Calculated properties

HSE06 run on Pd4WV(110) [P4/mmm], film thickness 7.7 Å finished: work function = 4.45 eV
PBEsol run on Cu8Ge [I4/mmm], (100) surface, 3.8 Å film finished: work function = 4.28 eV
HSE06 run on Fe4TaHf5(101) [P4/mmm], film thickness 9.2 Å finished: work function = 3.79 eV
PBEsol run on IrNbSr(100) [P4/nmm], film thickness 9.1 Å finished: work function = 3.29 eV
MS2 run on Sn5SSe4 [C2/m], (100) surface, 18.1 Å film (remark: doubtful: the cells may differ in a second way, such as a distortion that only some of them made, so their differences needn't come from the stated change) finished: work function = 4.40 eV
optPBE-vdW run on GaNi2Ti(110) [P4/mmm], film thickness 8.5 Å finished: work function = 4.36 eV
HSE06 run on NbWMo4 [Cmm2], (100) surface, 6.3 Å film finished: work function = 3.79 eV
LDA run on YTiGe [I4/mmm], (100) surface, 8.0 Å film (remark: doubtful) finished: work function = 3.59 eV
TM run on Sn6AuNi(10-10) [R-3], film thickness 3.7 Å finished: work function = 4.36 eV
vdW-DF3-opt2 run on CuTiGeSi(100) [P4/nmm], film thickness 9.0 Å finished: work function = 4.79 eV
LDA run on GaRuMg(100) [Amm2], film thickness 14.7 Å finished: work function = 4.36 eV
r²SCAN run on Y2SbTe(11-20) [R-3m], film thickness 4.3 Å finished: work function = 3.26 eV
MS0 run on Al5Cu4Co(100) [C2/m], film thickness 15.0 Å finished: work function = 4.14 eV
HSE06 run on Ru3Ta(0001) [P63/mmc], film thickness 4.3 Å finished: work function = 4.51 eV
r²SCAN run on Pd4LaGe2(001) [P42/mnm], film thickness 9.8 Å finished: work function = 3.89 eV
HSE06 run on HgAsP(11-20) [R3m], film thickness 20.3 Å (remark: doubtful: the cells may differ in a second way, such as a distortion that only some of them made, so their differences needn't come from the stated change) finished: work function = 4.92 eV
HSE06 run on Ir3Rh5 [P4/mmm], (110) surface, 3.8 Å film finished: work function = 5.37 eV
r²SCAN run on Mo3BaSe3(10-10) [P63/m], film thickness 7.7 Å finished: work function = 2.52 eV
AM05 run on Pt3V(0001) [P63/mmc], film thickness 8.9 Å finished: work function = 5.27 eV
LDA run on USbS(100) [P4/nmm], film thickness 8.0 Å finished: work function = 4.17 eV
PBEsol run on AgRhSr4, slab cut parallel to the (010) plane, about 14 Å thick, orientation given in the ordered crystal's axes, with barium in place of the outermost strontium finished: work function = 2.45 eV
r²SCAN run on Au3BaSi(100) [I4mm], film thickness 7.0 Å finished: work function = 3.46 eV
r²SCAN run on Hf3ZrC2Sn2(11-20) [P3m1], film thickness 5.0 Å finished: work function = 3.40 eV
r²SCAN run on Co3PdNi2 [P-6m2], (11-20) surface, 7.6 Å film finished: work function = 4.39 eV
PBEsol run on Nb3ZrC3(11-20) [R3m], film thickness 7.9 Å finished: work function = 3.49 eV
PBEsol run on ordered Ta0.5Nb0.5Ge2(110) [C2/m], film thickness 9.4 Å finished: work function = 4.78 eV
r²SCAN run on GaRu3Sc4(10-10) [R-3m], film thickness 5.2 Å finished: work function = 3.51 eV
r²SCAN run on ordered Ta0.8Nb0.2Mo(110) [P4/mmm], film thickness 4.5 Å finished: work function = 4.56 eV
WC run on Hf2FeIn [P4/mmm], (110) surface, 4.3 Å film finished: work function = 3.76 eV
PBEsol run on Ga2AuBa(11-20) [R-3m], film thickness 6.6 Å finished: work function = 3.28 eV
PBEsol run on niobium(III) nitride(110) [I41md], film thickness 4.1 Å finished: work function = 2.92 eV; vs experimental value: NbN (phase not stated): work function 3.92 eV
PBEsol run on FePt4Pd4 [I4/mmm], (110) surface, 11.6 Å film finished: work function = 5.26 eV